{"compound": "LiSbS3", "space_group": "#161", "method": "DFT (PBE)", "directionally averaged hole effective mass (harmonic mean) [mₑ]": 0.817}